DFT results

Al₂SSe₂ (Imm2, #44) by HSE06 hybrid DFT → theoretical max. energy gap near EF 3.288 eV, theoretical HOMO-LUMO gap 3.288 eV
InNiY(101̄0) (P6̄2m, #189), t_film = 12.7 Å by WC → density of states within about 0.2 eV of the Fermi energy 0.868 states/eV per atom